DFT results

* BaCo2F6 (11-20) (P-31m), 10.6 Å thick: DFT-PBEsol largest atomic spin magnetic moment 2.584 Bohr magnetons
* Ge (P-3m1), substitutional chromium atom, on 1 of 36 sublattice sites: r2SCAN50 largest atomic spin magnetic moment 3.744 Bohr magnetons